PET-OMAD-S (machine-learned potential) run on Nb2AlC MAX phase (space group P63/mmc), +0.8% biaxial strain in the (11-20) plane finished: strain energy = 1.878 meV per atom, average in-plane normal stress (+ tensile, − compressive) = 2.609 GPa